Simulation summary

Cs2CuInBr6 (Fm-3m); PBE+D3; lowest Γ-point phonon frequency excluding acoustic modes (imaginary reported as negative): -59.83 cm⁻¹
β-tin Si, ε_[110] = +4.5%, uniaxial; GFN1-xTB (tight binding); lowest Γ-point phonon frequency excluding acoustic modes (imaginary reported as negative): 119.7 cm⁻¹
NiAs-type NiTe (P63/mmc), +1% biaxial strain in the (0001) plane; MACE-MPA-0 (machine-learned potential); lowest Γ-point phonon frequency excluding acoustic modes (imaginary reported as negative): 76.64 cm⁻¹
rhombohedral gallium sulfide (GaS) (R-3m, No. 166), ε_[1-100] = -2%, uniaxial; PBE+D3(BJ); lowest Γ-point phonon frequency excluding acoustic modes (imaginary reported as negative): 69.54 cm⁻¹
cubic intermetallic HfZrNiAl (F-43m, No. 216); PET-OMat-S (machine-learned potential); lowest Γ-point phonon frequency excluding acoustic modes (imaginary reported as negative): 100.7 cm⁻¹
orthorhombic titanium zirconium tantalum silicide (TiZr2TaSi4) (Pmmm, No. 47); PET-OMAD-S (machine-learned potential); lowest Γ-point phonon frequency excluding acoustic modes (imaginary reported as negative): -56.62 cm⁻¹
monoclinic ordered GaP0.25As0.5Sb0.25 (Pm, No. 6), lattice fixed to that of In4PAs2Sb; PET-MAD-S 1.6 (machine-learned potential); lowest Γ-point phonon frequency excluding acoustic modes (imaginary reported as negative): 69.33 cm⁻¹
Al2AsSb (R3m), +4.5% shear strain between [1-100] and [0001]; DFT (PBE); lowest Γ-point phonon frequency excluding acoustic modes (imaginary reported as negative): 58.87 cm⁻¹
Ti4CrFe2Cu (R3m); SevenNet-0 (machine-learned potential); lowest Γ-point phonon frequency excluding acoustic modes (imaginary reported as negative): 83.80 cm⁻¹
tetragonal ordered Zr0.5Ti0.5O2 (I-4m2, No. 119), (001) plane strained biaxially by -1%; r2SCAN meta-GGA; lowest Γ-point phonon frequency excluding acoustic modes (imaginary reported as negative): -108.3 cm⁻¹; ε∞ (isotropic average): 5.062; orientationally averaged refractive index in the long-wavelength limit: 2.250; birefringence n∥ − n⊥ relative to the optic axis: -0.135 [expt.: Zr0.5Ti0.5O2 (Pbcn): refractive index 2.2 (film, at 500 nm)]
t-HfO2; DFT (PBE); lowest Γ-point phonon frequency excluding acoustic modes (imaginary reported as negative): 16.40 cm⁻¹
rhombohedral ordered CsCl0.5I0.5 (R-3m, No. 166); MACE-MPA-0 (machine-learned potential); lowest Γ-point phonon frequency excluding acoustic modes (imaginary reported as negative): 42.64 cm⁻¹
L12 AuPd3, (110) plane strained biaxially by -1%; DFT (PBEsol); lowest Γ-point phonon frequency excluding acoustic modes (imaginary reported as negative): 124.3 cm⁻¹
Cd2SSe (R3m), +0.5% biaxial strain in the (0001) plane; PBE+D3; lowest Γ-point phonon frequency excluding acoustic modes (imaginary reported as negative): 33.81 cm⁻¹
TiFe2Pd (P4mm); MACE-MPA-0 (machine-learned potential); lowest Γ-point phonon frequency excluding acoustic modes (imaginary reported as negative): 130.5 cm⁻¹
Sn2AlBiO6 (Fm-3m); SevenNet-l3i5 (machine-learned potential); lowest Γ-point phonon frequency excluding acoustic modes (imaginary reported as negative): -219.6 cm⁻¹
cubic intermetallic Pt2ZnSn (F-43m, No. 216), under an applied pressure of 16 GPa; PET-OMAD-S (machine-learned potential); lowest Γ-point phonon frequency excluding acoustic modes (imaginary reported as negative): 127.6 cm⁻¹
rhombohedral intermetallic MnIrPt4Al2 (R-3m, No. 166); PET-OMat-S (machine-learned potential); lowest Γ-point phonon frequency excluding acoustic modes (imaginary reported as negative): 46.70 cm⁻¹
cubic intermetallic AuMnSn (F-43m, No. 216); DFT (PBE); lowest Γ-point phonon frequency excluding acoustic modes (imaginary reported as negative): 137.8 cm⁻¹
trigonal ordered Cd0.5Hg0.5S (P3m1, No. 156), ε_[0001] = -1%, uniaxial; PET-MAD-S 1.6 (machine-learned potential); lowest Γ-point phonon frequency excluding acoustic modes (imaginary reported as negative): 28.80 cm⁻¹
Pb2OS (P-4m2); rev-vdW-DF2; lowest Γ-point phonon frequency excluding acoustic modes (imaginary reported as negative): -128.1 cm⁻¹
rhombohedral gallium oxide (Ga2O3) (R3m, No. 160); DFT (PBEsol); lowest Γ-point phonon frequency excluding acoustic modes (imaginary reported as negative): 124.5 cm⁻¹
hexagonal potassium lithium arsenide (K2LiAs) (P63/mmc, No. 194); DFT (PBEsol); lowest Γ-point phonon frequency excluding acoustic modes (imaginary reported as negative): 54.67 cm⁻¹
monoclinic titanium hafnium molybdenum carbide (Ti2HfMoC4) (P2/m, No. 10); PET-OMat-S (machine-learned potential); lowest Γ-point phonon frequency excluding acoustic modes (imaginary reported as negative): 129.7 cm⁻¹
trigonal Al3P2As (P3m1, No. 156), +2.25% (10-10) biaxial strain, out-of-plane dimension fixed; DFT (PBEsol); lowest Γ-point phonon frequency excluding acoustic modes (imaginary reported as negative): 78.55 cm⁻¹
rhombohedral ordered In0.5Al1.5O3 (R-3, No. 148); DFT (PBE); lowest Γ-point phonon frequency excluding acoustic modes (imaginary reported as negative): 131.6 cm⁻¹
cubic cesium platinum hydride (Cs2PtH6) (Fm-3m, No. 225); DFT (PBEsol); lowest Γ-point phonon frequency excluding acoustic modes (imaginary reported as negative): 57.97 cm⁻¹; ε∞ (isotropic average): 2.864; orientationally averaged refractive index in the long-wavelength limit: 1.692; birefringence n∥ − n⊥ relative to the optic axis: 0.000
hexagonal Na3Sb (P63/mmc), +1.5% biaxial strain in the (0001) plane, other dimensions held; WC; lowest Γ-point phonon frequency excluding acoustic modes (imaginary reported as negative): 47.26 cm⁻¹
rhombohedral titanium tungsten molybdenum carbide (TiWMoC2) (R3m, No. 160); PET-OMat-S (machine-learned potential); lowest Γ-point phonon frequency excluding acoustic modes (imaginary reported as negative): 108.0 cm⁻¹
Na3AgO (Pm-3m), -2.4% biaxial strain in the (001) plane; DFT (PBEsol); lowest Γ-point phonon frequency excluding acoustic modes (imaginary reported as negative): 89.80 cm⁻¹
InVO4 (I41/a), on the lattice of YVO4; DFT (PBEsol); lowest Γ-point phonon frequency excluding acoustic modes (imaginary reported as negative): 105.0 cm⁻¹; ε∞ (isotropic average): 6.017; orientationally averaged refractive index in the long-wavelength limit: 2.453
CdHgSnSe4 (I-4); DFT (PBE); lowest Γ-point phonon frequency excluding acoustic modes (imaginary reported as negative): 42.43 cm⁻¹